Simulation summary

compound; space group; system; theory; result
WO2; Pnma; (001) surface; r2SCAN; specific surface energy 0.7 J/m^2
VMgO₂; I4₁/amd; -; r2SCANh; net magnetization 0.0 μB per atom